Computed values

With r2SCAN ΔSCF on r2SCAN+rVV10 geometries, we obtain for an N atom (in AlClH2N; bonded to 2 H and Al; accepting an H bond from N, donating an H bond to N) of the adsorbed product of the step N-AlMeCl* + NH3 → N-AlCl(NH2)* + CH4 (earlier: AlMe2Cl monomer binds at N-H and loses Me as CH4) on (0001) surface of β-Si3N4 with NH2 and NH coverages of 6.0 and 6.0 nm⁻² (coverage = 0.67/nm2) (remark: not checked against measurements; the product may have lower forms) a nitrogen 1s core-electron binding energy shift (ΔCEBE) from N bonded to 3 H in gaseous NH3 of -4.55 eV, an initial-state term of ΔEB(N 1s) relative to N attached to 3 H in NH3 gas of -2.03 eV and a N 1s core-level shift minus its initial-state part, relative to N bonded to 3 H in gas-phase NH3 of -2.52 eV.
Calculations on Ba:HfO2 in the non-polar Pbcn phase, with Ba on 3.12% of cation sites and compensating V_O on 1.56% of O sites (in-plane lattice fixed to the polar phase's (001) plane at -3% biaxial strain, most stable orientation of this phase, one Hf31BaO63 special quasirandom structure) with HSE06 on r2SCAN+rVV10 geometries (remark: not checked against measurements) yield a relative energy with respect to the ferroelectric Pca2_1 film of -63.6 meV per formula unit.
Calculations on the reaction HCO* → CH* + O* on Rh(111) precovered with 4.0 CHC per nm² (1.01 nm² cell) with harmonic transition-state theory on RPBE//rev-vdW-DF2 (remark: the surface itself rearranges; counts from the reactant's rearranged layer) yield a log10 of the reverse rate constant in s⁻¹ at 300 °C, per site at unit coverages of -3.3.
With RPBE, we obtain for W/Ir(111) (single adatom, 3% biaxial compression) (remark: not checked against measurements) an adatom migration barrier for hopping in the most favourable direction of 0.570 eV.
Calculations on a free-standing (001) slab of tetragonal (P42/nmc) Hf0.5Zr0.5O2 with 6 cation layers (indexed on a 3.6 × 3.6 × 5.2 Å cell, Hf and Zr in alternate planes, with 1 × (3 O replaced by 2 N) on each face per 26 Å² cell) with PBEsol on r2SCAN+rVV10 geometries (remark: not checked against measurements; the film left that phase as it relaxed, and what it became depends on the search) yield a slab excess energy over the bulk crystal and isolated NH3 and H2O at 0 K, divided by the combined area of both faces of 4.314 J m-2, an energy measured from bulk monoclinic (P21/c) and reservoirs of free NH3 and H2O at 0 K of 1257.1 meV per cation, an energy to replace 3 O of the bare film with 2 N, using NH3 and producing H2O (negative if favored) of 4.671 eV and a vacuum-level difference ΔE_vac between the two sides (absolute value) of 0.00 eV.
Calculations on the post-reaction complex in the gas-phase reaction of WF6 with Si(OSiH3)3 to give WF5 and SiF(OSiH3)3 (doublet; second reactant: a molecular model of an E′ centre, which is a threefold Si with an unpaired electron; surface modeled: silica) with ωB97M-V//ωB97X-D3(BJ) (ωB97X-V for some structures) (remark: not checked against measurements; strong spin-orbit coupling is left out) yield an enthalpy at 298 K with respect to the infinitely separated reactants of -310.1 kJ mol⁻¹.
With harmonic transition-state theory on optB88-vdW//rev-vdW-DF2, we obtain for the reaction Ru(PhEt)(chd)* + O* → Ru(cyclo[CH2CHCHCHCHCH])(PhEt)* + OH* on Ru(10-15) (PhEt: ethylbenzene, chd: 1,3-cyclohexadiene) (remark: the same calculation in rev-vdW-DF2 missed its lab check on barriers; a bond is so stretched that an adsorbate may be little more than its pieces; the barrier may be far too high, as the path may not begin at the reactant's lowest pose) a log10 k_fwd (s⁻¹ per site, unit coverages) at 200 °C of -2.8, a log10 k_fwd (s⁻¹ per site, unit coverages) at 300 °C of -0.1 and a log10 k_fwd (s⁻¹ per site, unit coverages) at 400 °C of 1.9.
Calculations on the jump of one host Si atom into a neighboring Si vacancy in NbSi2 in P6222 (2.56 Å jump with fractional vector 0.32, 0.16, 0.33) with RPBE + a wind-force scattering model (remark: the same calculation in r2SCAN missed its lab check; its sign is often wrong in transition metals) yield an electron-wind coefficient K = Z*_wind ρ for current along the jump (negative for a push along the electron flow) of -88 μΩ cm.
Calculations on Ni in Fm-3m ((111)[11-2] shear loading, all other σij = 0) with RPBE (remark: the same calculation in PBEsol missed its lab check) yield an ideal shear strength (first maximum of the true stress) of 4.95 GPa.
Calculations on the reaction AsH3(g) → AsH2* + H* (dissociative adsorption) at the two atoms of one dimer (bare Ge and bare Ge) on H-terminated Ge(001)-(2×1) except at the reaction site (2.56 nm² surface cell) with HSE06-D3(BJ)//r2SCAN+rVV10 with a ωB97M-V cluster correction (remark: r2SCAN+rVV10 missed its lab check on barriers) yield a transition-state energy relative to the adsorbed state of 0.96 eV, a ΔETS with reactants at infinite separation as reference of 0.13 eV and an activation energy for the back reaction of 2.14 eV.
With DFT-r2SCAN, we obtain for cadmium at the silicon position (CdSi) in 4H-SiC (h configuration on the Si sublattice, M(q = 0) = 2 μ_B, M(q = -1) = 1 μ_B) (remark: from an extrapolated curve; such barriers missed their lab check, and real ones can be far lower) a classical hole trapping barrier from configuration-coordinate potential energy curves, defect charge -1 before capture of 0.24 eV.
Calculations on the fluorine interstitial (F_i) in Ru2Al3 in I4/mmm with PBEsol + defect scattering theory (remark: not checked against measurements) yield an average residual resistivity per at.% over crystal directions, dilute limit of 42.0 μΩ cm per at.%.
Calculations on the Σ5 (001) twist grain boundary in fluorite NiSi2 with LAK + Landauer transport (remark: the same calculation in r2SCAN missed its lab check on pure metals' clean boundaries; a lower structure may exist) yield a resistance–area product (RA) of 4.76 fΩ m², a R̄ of 70.1 % and a Landauer G/A of 0.1471 ×10¹⁵ S/m².
With r2SCAN on r2SCAN+rVV10 geometries, we obtain for the adsorbed product of the step O-H* + SiMe3(NMe2) → O-SiMe3* + HNMe2 on α-cristobalite SiO2(101) with 2.4 OSiMe3 and 2.4 OH per nm² (coverage 0.61 per nm²) (remark: one of several forms of this termination; the product may have lower forms) a ΔE_vac (adsorbate-covered minus adsorbate-free surface) of -0.05 eV.
With r2SCAN+rVV10, we obtain for polar orthorhombic (Pca21) HfO2 with In on 18.8% of the cation sites and compensating vacancies on 4.69% of the O sites (0 GPa, one Hf26In6O61 quasirandom supercell, spatially uniform +P to −P switching, tetragonal pathway) (remark: not checked against measurements; the tetragonal structure is distorted; the reversed state isn't stable) a barrier to the t-phase of 20.7 meV per formula unit.
Calculations on the gas-phase dissociative ionization e⁻ + Ni(CO)3(PMe3) → Ni(CO)3⁺ + PMe3 + 2 e⁻ with ωB97M-V//ωB97X-D3(BJ) (remark: not checked against measurements; far from the other functionals; the double hybrid and the other functionals disagree) yield a thermodynamic energy threshold E_thr at 0 K of 8.87 eV.
Calculations on MoO2Cl2 adsorbed on a full inhibitor layer of ethanethiol (bound by EtSH → C2H5S* + ½ H2; 5.9 per nm²), less one molecule per cell, on clean (110) surface of molybdenum (1.54 nm² surface unit cell, gas-phase pressure of 10 Pa) with transition-state theory on optB88-vdW//r2SCAN+rVV10 (remark: not checked against measurements; it binds more strongly between the inhibitors; the adsorbed precursor is ionized, so this holds only at about one per cell; with estimated vibrations) yield a log10 of the equilibrium fractional coverage by the intact molecule at 400 °C, ignoring reactions of -5.7.
With rev-vdW-DF2, we obtain for an ordered monolayer of the phosphonic acid C18H39O3P (R-PO(OH)2 → RPO3H* + H*, R = octadecyl, H* on a surface anion) on clean (101) facet of anatase-phase TiO2 (coverage 5.17 molecules nm⁻², 2 per surface cell) (remark: protons moved, so the layer isn't quite the equation's product) a number of gauche defects in the tails of 0 per cell, a mean number of adsorbate–substrate bonds of 1 per molecule and a mean molecule–substrate oxygen–titanium bond distance of 2.06 Å.
Calculations on zinc at the tin position (ZnSn) in rutile SnO2 (charge state -2, free-carrier scattering neglected, defect concentration 1 × 10²⁰ cm⁻³, directionally averaged) with HSE06 (partly with r2SCAN force constants) + T-matrix and Boltzmann transport (remark: the same calculation in r2SCAN missed its lab check on dopants that give free carriers; the defect's scattering is probably a little low; the change in the bonds probably reaches beyond the atoms calculated) yield a LTC at 300 K with the defect modelled solely by changes in interatomic force constants of 34.7 W/(m·K).
With r2SCAN+rVV10, we obtain for NF3 adsorbed on TiN(111), with a full layer of O in the places of the next N, and H on one O in three (coverage 1.08 per nm², intact) (remark: an idealized termination; at best metastable, as a reacted form is lower in r2SCAN+rVV10) a distortion energy of the surface on adsorption of 0.00 eV, an adsorbate preparation energy of 0.00 eV, an E_int between the deformed adsorbate and surface of -0.26 eV, an Ec^nl contribution to E_ads of -0.15 eV, a zero-point energy change upon adsorption (ΔZPE) of 0.01 eV and a highest harmonic ν̃ of the adsorbate of 1041 1/cm.
With r2SCAN with semicore states, we obtain for the 12 Zn atoms in In-Ga-Zn oxide (amorphous, 4:1:1 metal atomic ratio) (pristine, quenched model 2) (remark: such values missed their lab check; a learned potential made the glass) an avg. ⁶⁷Zn QCC magnitude (C_Q, all sites) of 31.6 MHz, a mean zinc-67 quadrupolar coupling magnitude C_Q for the 6 atoms with 4 oxygen nearest neighbours of 29.3 MHz and a mean zinc-67 quadrupolar coupling magnitude C_Q for the 3 atoms with 5 oxygen nearest neighbours of 25.9 MHz.
Calculations on the Cl⁻ + SiF2Br⁺ ion-pair channel of gas-phase SiF2ClBr under electron impact with B2GP-PLYP-D3(BJ)//ωB97X-D3(BJ) (remark: not checked against measurements) yield a thermodynamic energy threshold E_thr at 0 K of 9.64 eV.
Calculations on the gas-phase dissociative ionization e⁻ + Ti(tBu)Cl3 → TiCl3 + tBu⁺ + 2 e⁻ with B2GP-PLYP-D3(BJ)//ωB97X-D3(BJ) (remark: not checked against measurements) yield a thermodynamic energy threshold E_thr at 0 K of 8.90 eV.
With RPBE//rev-vdW-DF2, we obtain for the loss of one O atom from adsorbed CH3C(O)CHC(CH2)O to the Al/Co-terminated CoAl(110) surface, leaving CH3CCHC(CH2)O* and O* (remark: not checked against measurements) a surface reaction energy ΔE, each adsorbate in its own cell of -0.20 eV.